Calculated properties

formula, space group, theory, result
ordered Cs0.8K0.2F, I4/m, DFT (r2SCAN), mean Bader basin volume (Cs) 35.5 Å³; mean Bader basin volume (K) 21.3 Å³; mean Bader basin volume (F) 18.4 Å³
Sr3MnSi2O8, P-3m1, r2SCAN+U, mean Bader basin volume (Sr) 16.5 Å³; mean Bader basin volume (Mn) 9.2 Å³; mean Bader basin volume (Si) 2.8 Å³; mean Bader basin volume (O) 15.0 Å³